{"formula": "single Mo adatom at a close-packed step on Mo(110) with Co in every other edge site", "xc": "RPBE", "remark": "the added element's arrangement is assumed", "E_step − E_terrace (adatom at the lower step edge) [eV]": -0.431}
{"formula": "H3PO4-assisted hydrolysis of the Si–O bond in the silicon oxynitride cluster model Si(NH2)2(OH)-OSiH3 in aqueous solution", "case": "3 further explicit waters, etchant at 1 mol/L, associative path", "xc": "r2SCAN-D4/SMD//B3LYP-D4", "remark": "this method missed its lab check", "Gibbs energy of the eighth intermediate relative to the separated reactants (adduct, 25 °C) [kJ/mol]": -26.8, "Gibbs energy of the ninth transition state relative to the separated reactants (Si-O breaks, 25 °C) [kJ/mol]": -15.5, "ΔG_PC relative to isolated reactants (T = 25 °C) [kJ mol⁻¹]": -62.4}
{"formula": "wurtzite AlN doped with 33.3% Lu on the cation sites", "case": "(0001) film at 0% biaxial strain, one quasi-random Al32Lu16N48 cell", "xc": "LDA", "remark": "the same calculation in r2SCAN+rVV10 missed its lab check", "squared thickness-mode coupling factor k_t² [%]": 18.5}
{"formula": "Al(CH3CH(CH2)CH3)2Cp adsorbed on Al/Ir-terminated IrAl(110)", "xc": "detailed balance with unit sticking on optB88-vdW//rev-vdW-DF2", "remark": "the same calculation in rev-vdW-DF2 missed its lab check on binding energies", "log10 k_des (s⁻¹) at 200 °C": -10.2, "log10 k_des (s⁻¹) at 300 °C": -4.7, "log10 k_des (s⁻¹) at 400 °C": -0.8}
{"formula": "Si-H cleavage reaction between F⁻(aq) and the Si(GeH3)F2-H cluster model of SiGe", "case": "3 further explicit waters, etchant at 1 mol/L, associative path", "xc": "r2SCAN-D4/SMD//B3LYP-D4", "remark": "this method missed its lab check; no saddle was found, so a constrained structure stands in for it; in ωB97M-V/SMD it lies below a neighboring minimum, so is no barrier from that side", "Gibbs energy of activation Δ‡G for TS1 measured from the isolated reactants (formation of the Si-F bond, 25 °C) [kJ mol⁻¹]": 31.1}
{"formula": "amorphous InGaZnO4 surface with OH at an areal density of 6.9 nm⁻²", "case": "C atom (in C10H31N5Ta; bonded to 3 H and N; one of 10 alike) of reacted Ta(NMe2)5 (turned into C10H31N5Ta (with H from the slab, on Ga and O)), coverage 0.86 per nm²", "xc": "r2SCAN ΔSCF on r2SCAN+rVV10 geometries", "remark": "its lab check passed, but had no case like this; one small patch, and a learned potential made the glass; the surface is metastable, as it has a lower form; other products may be lower", "carbon 1s ionisation energy referred to the adsorbate-free surface's vacuum level after calibration against a single measured line [eV]": 290.63}
{"formula": "amorphous SiO2 with 4.1 OH per nm²", "case": "reaction O-H* + MoO2Cl2 → O-MoO2Cl* + HCl at a full inhibitor layer of butyltrihydroxysilane (bound by Si(nBu)(OH)3 + H* → SiC4H11O2* + H2O; 2.8 per nm²), 1.45 nm² cell, gas at 10 Pa", "xc": "transition-state theory on HSE06-D3(BJ)//r2SCAN+rVV10", "remark": "not checked against measurements; an unconfirmed saddle; one patch of a glass that a learned potential made; the separated products may be too high; the slab has a lower form; with estimated vibrations", "log10 of the net rate per site in s⁻¹ at 250 °C, ignoring competing reactions": -3.5, "log10 of the net rate per site in s⁻¹ at 400 °C, ignoring competing reactions": -2.9, "log10 of the net rate per site in s⁻¹ at 550 °C, ignoring competing reactions": -2.5}
{"formula": "stack of MoS2, MoS2 and WS2 (bottom to top) in AbA BaB CbC stacking", "case": "sites lettered from the bottom, anions in capitals, strained to a common lattice", "xc": "r2SCAN+rVV10", "remark": "not checked against measurements", "E_v(Γ) vs. top-surface vacuum level [eV]": -5.485, "wavefunction weight on layer 1 from the bottom at the valence band edge E_v [%]": 15, "wavefunction weight on layer 2 from the bottom at the valence band edge E_v [%]": 54, "wavefunction weight on layer 3 from the bottom at the valence band edge E_v [%]": 31, "E_C(K) − E_vac,top [eV]": -4.307, "layer 1 contribution to the CBM (layers counted from the bottom) [%]": 0.00}
{"formula": "isolated neutral Cr–Bi atom pair", "case": "lowest electronic state found, classical scattering by the repulsive part of the potential, by centre-of-mass energy", "xc": "scalar-relativistic ωB97M-V", "remark": "not checked against measurements", "MTCS at 100 eV [Å²]": 5.02, "MTCS at 300 eV [Å²]": 3.10, "MTCS at 1000 eV [Å²]": 1.67, "MTCS at 3000 eV [Å²]": 0.903}
{"formula": "third transition state in the aqueous cleavage of the Si-O bond of Si(OSiH3)2(CH3)-OSiH3 (a cluster model of a low-k organosilicate) by HF with H3PO4", "case": "3 further explicit waters, etchant at 1 mol/L, its parts already together, associative path; at this point: Si-O breaks", "xc": "ωB97M-V/SMD//B3LYP-D4", "Si-O Wiberg bond order (bond to the leaving group)": 0.20, "intrinsic atomic orbital (IAO) charge on the Si center [e]": 1.83, "partial charge on the leaving oxygen from intrinsic atomic orbital analysis [e]": -0.86}
{"formula": "CaF2", "sg": "Fm-3m", "case": "Ti-on-Ca substitution (TiCa)", "xc": "HSE06", "remark": "this method missed its lab check on levels", "full width at half maximum of the emission band at room temperature for electron capture at charge +2 [eV]": 0.89}
{"formula": "isolated neutral Ca–Sr atom pair", "case": "lowest electronic state found", "xc": "scalar-relativistic r2SCAN", "energy gap between the two lowest electronic configurations found at 2.6 Å [eV]": 0.32, "energy gap between the two lowest electronic configurations found at 2.8 Å [eV]": 0.03, "energy gap between the two lowest electronic configurations found at 3 Å [eV]": 0.25, "energy gap between the two lowest electronic configurations found at 3.25 Å [eV]": 0.36, "energy gap between the two lowest electronic configurations found at 3.5 Å [eV]": 0.03, "energy gap between the two lowest electronic configurations found at 3.75 Å [eV]": 0.24}
{"formula": "(111) surface of iridium with 25% of its fcc hollows occupied by oxygen in a 2×2 superstructure", "case": "Si atom (in C6H14NSi; bonded to N, and to O and 2 Ir of the surface) of reacted SiH3(NiPr2) (split into C6H14NSi (on Ir and O), 2 × H (on Ir) and OH (with O from the slab, with no bond to the surface)), coverage 0.98 per nm²", "xc": "PBEsol ΔSCF on r2SCAN+rVV10 geometries", "remark": "not checked against measurements; other products may be lower", "shift in Si 2p3/2 binding energy from that of Si bonded to 3 H and N in SiH3(NiPr2) vapor, after adding the surface's pre-adsorption work function [eV]": -0.13}
{"formula": "P2 adsorbed on Al/Rh-terminated RhAl(110)", "xc": "r2SCAN+rVV10//rev-vdW-DF2", "remark": "the same calculation in rev-vdW-DF2 missed its lab check; an adsorbate's atoms are at most weakly bonded to each other", "formation energy referenced to gas-phase PH3 and H2 [eV]": -2.07}
{"formula": "otherwise H-terminated Si(001)-(2×1) with rebonded SB steps", "case": "reaction SiH3Cl(g) → SiH3* + Cl* (dissociative adsorption) at the two atoms of the upper terrace's last dimer (bare Si and bare Si), 4.73 nm² cell", "xc": "transition-state theory on HSE06-D3(BJ)//r2SCAN+rVV10 with a ωB97M-V cluster correction", "remark": "r2SCAN+rVV10 missed its lab check on barriers", "base-10 logarithm of the per-site rate (s⁻¹, per free site) of barrier crossing from the gas at 1 Torr and 400 °C": 2.9, "base-10 logarithm of the per-site rate (s⁻¹, per free site) of barrier crossing from the gas at 1 Torr and 600 °C": 2.7, "base-10 logarithm of the per-site rate (s⁻¹, per free site) of barrier crossing from the gas at 1 Torr and 800 °C": 2.6, "base-10 logarithm of the per-site rate (s⁻¹, per free site) of barrier crossing from the gas at 1 Torr and 1000 °C": 2.6, "log10 of the rate constant in s⁻¹ from the adsorbed state at 400 °C": 10.2, "log10 of the rate constant in s⁻¹ from the adsorbed state at 600 °C": 10.5}
{"formula": "[Ru(H2O)6]³⁺(aq) + C2H8N2(aq) ⇌ [Ru(C2H8N2)(H2O)4]³⁺(aq) + 2 H2O", "case": "ligand, in any protonation state: ethylenediamine", "xc": "LC-ωPBE-D3(BJ)/SMD//B3LYP-D4 with no outer waters", "remark": "the same calculation in ωB97M-V/SMD missed its lab check; the method's mean absolute error on like measurements is 8.8 log units", "log₁₀ K_bind (25 °C)": 31.1}
{"formula": "gas-phase DEA channel HNO3 + e⁻ → NO2 + OH⁻", "case": "parent molecule: nitric acid", "xc": "B2GP-PLYP-D3(BJ)//ωB97X-D3(BJ)", "remark": "not checked against measurements", "reaction threshold energy from thermochemistry at 0 K [eV]": 0.18}
{"formula": "WSi2", "sg": "I4/mmm", "case": "Mo diffusion by exchange with a vacancy, on W's site, paired with a vacancy of W", "xc": "r²SCAN", "remark": "not checked against measurements; may not be converged with the cell's size; a structure wasn't relaxed in its final electronic state", "impurity–vacancy binding energy (positive if attractive) [eV]": 0.02}
{"formula": "a-InGaZnO (In:Ga:Zn = 1:2:1)", "case": "Zn atom (neighbours O at 1.93, 1.99, 2.05 and 2.08 Å; nearest metal Ga at 2.88 Å; 2.45 Å from the defect) at interstitial H (charge +1; as a hydroxyl; nearest metals Ga at 2.4 Å, Ga at 2.4 Å, Zn at 2.4 Å, Ga at 2.7 Å and Zn at 2.8 Å)", "xc": "LAK on r2SCAN geometries", "remark": "such values missed their lab check; a learned potential made the glass", "⁶⁷Zn NMR quadrupolar coupling parameter C_Q [MHz]": -18.5, "electric-field-gradient (EFG) asymmetry η": 0.78}
{"formula": "bare Rh(111)", "case": "F atom (bonded to N; one of 3 alike) of intact adsorbed NF3, coverage 1.01 per nm²", "xc": "PBEsol ΔSCF on r2SCAN+rVV10 geometries", "remark": "not checked against measurements; at best metastable, as a reacted form is lower", "F 1s core-level shift (CLS) from F bound to N in gas-phase NF3 after conversion to the vacuum scale by adding the adsorbate-free surface's work function [eV]": -4.00}
{"formula": "WO2Cl2 adsorbate on a hydroxylated α-Al2O3(0001) surface with a bridging OH coverage of 15.3 per nm²", "case": "coverage 0.73 per nm², intact", "xc": "r2SCAN+rVV10", "remark": "not checked against measurements; a bond of the surface opens", "adsorption energy (negative if bound) [eV]": -1.22}
{"formula": "a-Ga2O3", "case": "O atom (neighbours Ga at 1.83 Å (which has 4 O), Ga at 1.92 Å (3 O), Ga at 2.04 Å (5 O), Ga at 2.29 Å (6 O); 2.67 Å from the defect) at an O vacancy (charge +1; the missing O was bonded to 3 Ga; nearest metals Ga at 1.9 Å, Ga at 2.4 Å, Ga at 3.0 Å, Ga at 3.2 Å and Ga at 3.7 Å)", "xc": "LAK on r2SCAN geometries", "remark": "not checked against measurements; a learned potential made the glass; this form is never the stable one in HSE06", "¹⁷O isotropic hfcc [MHz]": -74.3, "principal ¹⁷O hyperfine coupling constant of smallest magnitude [MHz]": -61.4, "¹⁷O hyperfine coupling A_yy (intermediate-magnitude principal value) [MHz]": -61.8, "principal value of A(¹⁷O) with the largest magnitude [MHz]": -99.9}
{"formula": "SiH adsorbed on Si-terminated tetragonal MoSi2(112)", "xc": "optB88-vdW//rev-vdW-DF2", "remark": "the same calculation in rev-vdW-DF2 missed its lab check; the surface itself rearranges", "formation energy referenced to gas-phase SiH4 and H2 [eV]": -0.14}
{"formula": "isolated neutral Ne–Fe atom pair", "case": "lowest electronic state found", "xc": "scalar-relativistic r2SCAN", "HOMO energy at 0.45 Å [eV]": -5.64, "HOMO energy at 0.5 Å [eV]": -5.47, "HOMO energy at 0.6 Å [eV]": -5.15, "HOMO energy at 0.7 Å [eV]": -4.80, "HOMO energy at 0.8 Å [eV]": -4.58, "HOMO energy at 0.9 Å [eV]": -4.50}